Y$_4$Bi$_3$Sb [Pm$\bar{3}$m], (310) facet by r²SCAN+rVV10 → surface energy 0.91 J/m²